First-principles data

Formula	Space group	System	Method	Remark	Result	observed
Zr2InN3	Immm	-	PW91	doubtful: it includes the strain energy of another functional's geometry	ZrN–InN mixing energy (Fm-3m endmembers as reference) 168.5 meV atom⁻¹	-
layered Li2MnO3	-	F atom occupying an O lattice site (site 2 of 2), 1/18 substitution	r²SCAN	-	total spin magnetic moment of the cell 1 μB; largest local magnetic moment (spin contribution) 3.163 μB	-
TiPdSi2	Pmn21, orthorhombic	(100) facet, 5.9 Å slab	GGA-PBEsol	-	surface energy γ 1.41 J/m²	-
ordered Ta0.5Nb0.5C	R-3m, rhombohedral	(11-20) facet, 9.5 Å slab	optB86b-vdW	-	work function Φ 4.15 eV	-
VFeBr6	R3, rhombohedral	freestanding sheet, 1 layer thick	LDA	not the ground state	work function Φ 5.97 eV	-
alpha-PbO	P4/nmm	sheet, 2 layers	r2SCAN+rVV10	-	ionization energy 4.48 eV	-
1T-SnSSe	-	freestanding sheet, 2-layer slab	GGA-PBEsol	-	calculated minimum direct band gap 1.134 eV	-
TaVO5	Pmn21, orthorhombic	(100) facet, 3.8 Å slab	r²SCAN	-	surface energy γ 0.60 J/m²	-
HfGa2-type TiAl2	-	(001) facet, 12.2 Å slab	r2SCAN+rVV10	-	work function Φ 4.40 eV	-
Ni3Sn3Bi	Cm	(010) surface, 4.1 Å film	r2SCAN+rVV10	-	density of states within about 0.2 eV of the Fermi energy 0.656 states/eV per atom	-
ordered W0.5Mo0.5N	P3m1, trigonal	neutral missing Mo atom, 36-atom supercell	GGA-PBEsol	-	average displacement of first-nearest-neighbor atoms away from the defect site 0.049 angstrom; largest displacement magnitude among host-lattice atoms 0.260 angstrom	-
cubic BaSnO3	Pm-3m	Sr substituting for Ba, 1 in 8	GGA-PBEsol	-	calculated maximum gap around the Fermi energy 0.770 eV; calculated energy gap between occupied and unoccupied states 0.770 eV	undoped BaSnO3 (perovskite, Pm-3m): band gap = 3.1 eV
wurtzite ZnS	P63mc, hexagonal	(10-10) facet, 9.7 Å slab	LDA	-	ionization energy 6.07 eV	ZnS (phase not stated): ionisation energy = 7.6 eV
rock-salt InP	Fm-3m	(110) surface, 3.9 Å film	GGA-PBEsol	-	surface energy γ 0.61 J/m²	InP (F-43m): surface energy = 0.86 J/m² (single crystal, (110) face, indentation bend fracture)
2H-SiC	P63mc	neutral Si vacancy, 48-atom cell	GGA-PBEsol	-	total spin magnetic moment of the cell 2 μB; largest local magnetic moment (spin contribution) 0.255 μB	-
Ta2WNb3C3N3	P31m, trigonal	-	r²SCAN	-	a 5.198 angstrom; c 5.513 angstrom; mass per unit volume 11.62 g/cm3; mean nearest-neighbour (NN) spacing 2.190 angstrom; mean separation ⟨d⟩ between niobium and its 6 closest neighbors 2.227 angstrom	-
MgSnN2	R3m, rhombohedral	(11-20) facet, 6.8 Å slab	PBE+rVV10L	-	EA 4.68 eV	-
TiTaNbC3	P3m1	(11-20) surface, 9.3 Å film	r²SCAN	-	calculated band gap 0.00 eV	-
ordered Ge0.25Si0.75O2	C2, monoclinic	Al atom occupying a Si lattice site (site 1 of 2), 1/6 substitution	GGA-PBEsol	-	total spin magnetic moment of the cell 1 μB; largest local magnetic moment (spin contribution) 0.139 μB	-
AuTlSe2	I-4m2, tetragonal	(100) facet, 3.7 Å slab	GGA-PBEsol	doubtful: the cells may differ in a second way, such as a distortion that only some of them made, so their differences needn't come from the stated change	density of states within about 0.2 eV of the Fermi energy 1.233 states/eV per atom	-
ordered Al0.5In0.5	P4/mmm, tetragonal	(101) facet, 7.7 Å slab	GGA-PBE	-	surface energy γ 0.38 J/m²	-
rock-salt SnSb	-	-	GGA-PBE	-	density of states within about 0.2 eV of the Fermi energy 0.475 states/eV per atom; mean magnitude of the group velocity on the Fermi surface 13.04 10⁵ m/s	-
RhAsI	P3m1, trigonal	-	GGA-PBEsol	doubtful: it includes the strain energy of another functional's geometry	formation energy per atom -0.27 eV atom⁻¹	-
LaYO3	P3m1, trigonal	neutral interstitial O, 30-atom cell, μi = μi(pure element)	PW91	doubtful: it includes the strain energy of another functional's geometry	defect formation enthalpy ΔHf 0.79 eV	-
Pt2CuAl6	I4/mmm, tetragonal	(100) facet, 4.2 Å slab	GGA-PBE	-	work function Φ 4.40 eV	-
ordered AlAs0.5P0.5	P-4m2, tetragonal	-	r²SCAN	-	maximum zone-centre phonon frequency ω_max of the modelled cell 417.6 1/cm; AlP–AlAs mixing energy (F-43m endmembers as reference) 7.092 meV atom⁻¹	-
SnSi2	Imm2	(010) surface, 12.4 Å film, hydrogen-capped	GGA-PBE	-	calculated band gap 0.62 eV	-
Bi2Te3	R-3m, rhombohedral	freestanding sheet, 2-layer slab	PBE+D3(BJ)	-	cleavage energy Ecl 0.45 J/m²	-
M'-YTaO4	-	neutral interstitial Ta, 24-atom supercell	r²SCAN	-	total spin magnetic moment of the cell 1 μB; largest local magnetic moment (spin contribution) 0.338 μB	-
SrInAs	P3m1, trigonal	-	GGA-PBEsol	-	G_VRH 22.46 GPa; Young's modulus (Voigt–Reuss–Hill average) 56.69 GPa; C11 77.71 GPa; C12 23.45 GPa	-
ScYO3	C2/m, monoclinic	(100) facet, 5.8 Å slab	GGA-PBEsol	-	calculated minimum direct band gap 3.773 eV	-
Fe3CoB4	Amm2, orthorhombic	neutral C interstitial, 24-atom supercell	r²SCAN	doubtful	density of states within about 0.4 eV of the Fermi energy 0.460 states/eV per atom; near-EF spin polarization -10.63 %; total spin magnetic moment of the cell 6.997 μB; largest local magnetic moment (spin contribution) 1.374 μB	-